DFT results

* rhombohedral barium scandium iron oxide (BaSc2FeO6) [R-3]: r²SCAN formation energy -2.8 eV per atom
* cubic barium platinum nickel oxide (Ba2PtNiO6) [Fm-3m]: r²SCAN (remark: doubtful: it includes the strain energy of another functional's geometry) formation energy -1.7 eV per atom
* PdHgIn4 [Imma]: PET-MAD-S 1.6 (machine-learned potential) formation energy -0.3 eV per atom
* Fe2CoB2 [P4/mbm]: HSE06 (remark: doubtful: it includes the strain energy of another functional's geometry) formation energy -0.2 eV per atom
* orthorhombic Ca-Pd-Bi compound CaPd6Bi [Cmmm], ordered, space group Cmmm: SevenNet-l3i5 (machine-learned potential) formation energy -0.4 eV per atom
* MnPd2 [Pnma]: TM (remark: doubtful: it includes the strain energy of another functional's geometry) formation energy -0.3 eV per atom
* Al2TeS4 [C2/m]: LDA formation energy -0.8 eV per atom
* trigonal Cd4Pb2SSe5 [P3m1]: HSE06 formation energy -0.6 eV per atom
* hexagonal Sn3Se2Te4 [P-6m2]: rVV10 formation energy 0.0 eV per atom
* Lu2O2S [P-3m1]: PBEsol formation energy -3.2 eV per atom
* cubic Y-Al compound YAl12 [Fm-3m]: SCAN (remark: doubtful: it includes the strain energy of another functional's geometry) formation energy 0.3 eV per atom
* trigonal Mg-Y-In compound Mg2Y3In [P-3m1]: PET-OMat-S (machine-learned potential) formation energy -0.3 eV per atom
* monoclinic C9H3Br2NO2S [C2/c]: rVV10 formation energy -0.1 eV per atom
* orthorhombic Co2RhNiMg4Sb4 [I222]: r²SCAN (remark: doubtful: it includes the strain energy of another functional's geometry) formation energy -0.4 eV per atom
* tetragonal Sn2GeSi [I-42d]: BEEF-vdW formation energy 0.1 eV per atom
* tetragonal indium gallium antimonide (In3GaSb4) [I-42m]: PET-MAD-S 1.6 (machine-learned potential) formation energy -0.2 eV per atom